Calculated properties

near-interface W_Si in the SiO2/Si3N4 system, site in the amorphous SiO2 film, 1.2 Å off interface 2, bonds to 1 nitrogen and 3 oxygen | DFT-HSE06 (remark: one site in one model; this method missed its lab check) | isotropic W-183 hyperfine coupling of the atom with the most spin (charge state -1) -28.5 MHz